Formula  Case  Theory  Remark  Result
H-covered 4H-SiC(000-1) face (H:C = 1:1 in the top layer) after 6.1 H per nm² are replaced by Br  surface unit cell of 0.98 nm²  r²SCAN+rVV10  from a provisional projection; on the hexagonally stacked one of this polytype's two terraces  ICOHP_avg,before of retained C–Si back bonds for surface C that ends up bonded to 1 added Br -7.27 eV; final-state average ICOHP of the unbroken back bonds to Si of surface C atoms having 1 added Br neighbours -7.27 eV
restructured form of adsorbate-free C54-TiSi2(001) after adsorbing 7.7 F per nm²  surface unit cell of 1.57 nm²  r²SCAN+rVV10  a rebuilt layer, which a real surface needn't reach; from a provisional projection  mean ICOHP in the starting surface of the silicon–silicon back bonds that remain intact, surface Si subsequently bonded to 3 added F -4.99 eV; mean ICOHP of the intact Si–Si back bonds after modification, for surface Si bonded to 3 added F -6.29 eV